Crystal	Space group	Case	Theory	Remark	Result	experiment
NbO(110) slab	Pm-3m	slab thickness = 10.9 Å	r²SCAN	-	WF 3.15 eV	-
nisbite (NiSb2)	-	(100) surface plane, slab thickness = 10.4 Å	PET-OMat-S (machine-learned potential)	-	specific surface energy 0.98 J m-2	-
ordered Al0.5Ga0.5As(110) slab	P4/mmm	slab thickness = 13.4 Å	PBE	-	calculated electronic band gap 0.00 eV	-
ordered LiMg0.25Hg0.75	Im-3m	-	PBE	-	bulk modulus B0 31 GPa	-
Ni3Ga4	C2/m	(001) surface, 9.1 Å film	PBEsol	-	WF 4.50 eV	-
Ba2PbAs2O8	P1	-	PBEsol	doubtful	hole effective mass (harmonic mean over directions) 1.962 m0	-
MnP-type NiSi	-	gold incorporated on the nickel sublattice (Au_Ni), dopant: Au, 25%	r²SCAN	-	density of states within about 0.4 eV of the Fermi energy 0.339 states/eV per atom	-
Ca2NiH4	Cmmm	Li substituting for Ca, 1 in 8	PBE	-	density of states within about 0.4 eV of the Fermi energy 0.278 states/eV per atom	-
GeSiN2O	Cc	aluminum incorporated on the germanium sublattice (Al_Ge), dopant: Al, 16.7%	PBE+D3	-	cell spin magnetic moment 0.996 Bohr magnetons; highest spin moment of any atom 0.070 Bohr magnetons	-
rock-salt PbSe	Fm-3m	neutral Se-on-Pb antisite, 32-atom cell, Pb-rich	r²SCAN	-	ΔEf 4.57 eV	-
HfNbN2	P-3m1	neutral missing hafnium atom (v_Hf), pure-element reservoirs, 32-atom supercell	vdW-DF2	doubtful: it includes the strain energy of another functional's geometry	ΔEf 0.61 eV	-
YSc2AlN4(11-20) slab	R3m	slab thickness = 8.0 Å	LDA	-	calculated electronic band gap 1.55 eV	-
SnGeSi4	C2221	-	r²SCAN	-	E_f 0.09 eV atom⁻¹	-
Sc3In2GaN6	C2/m	-	r²SCAN	-	volume per atom 11.5 Å3/atom	-
AlN(110) slab	F-43m	slab thickness = 7.7 Å	r²SCAN	-	IP 5.64 eV	AlN (P63mc): ionisation energy = 9.5 eV (air-exposed epitaxial film, unchanged after sputter and anneal, synchrotron ARUPS)
B27 TiSi(001) slab	-	slab thickness = 5.0 Å	RPBE	-	WF 4.20 eV	-
rock-salt InP	Fm-3m	(001) surface, 13.8 Å film	LDA	-	density of states within about 0.2 eV of the Fermi energy 0.601 states/eV per atom	-
SnPbTe2	P4/mmm	-	SevenNet-l3i5 (machine-learned potential)	-	bulk modulus B0 38 GPa	-
ZrBe	C2/m	-	PET-OMAD-S (machine-learned potential)	-	E_f 0.03 eV atom⁻¹	-
zircon ThGeO4	-	-	r²SCAN	-	bulk modulus B0 169 GPa	bulk modulus = 166 GPa (zircon, powder, 298 K, 3rd order Birch-Murnaghan fit, high-pressure X-ray diffraction)
VNbC2(10-10) slab	R-3m	slab thickness = 3.5 Å	PBE	-	WF 3.88 eV	-
InGa2N3	I-4m2	neutral missing gallium atom (v_Ga), pure-element reservoirs, 30-atom supercell	LAK	doubtful: it includes the strain energy of another functional's geometry	ΔEf 7.33 eV	-
CrB-type MoB(001) slab	-	slab thickness = 4.6 Å	CHGNet 0.3.0 (machine-learned potential)	-	specific surface energy 2.36 J m-2	-
ordered Sn0.4Si0.6C	Cm	neutral silicon antisite on the tin site (Si_Sn) (site 1 of 2), cell size N_atoms = 30	PBE	-	mean radial shift ⟨Δr⟩ of the defect's first neighbours (negative if inward) -0.214 Å; largest host-atom relaxation distance 0.228 Å	-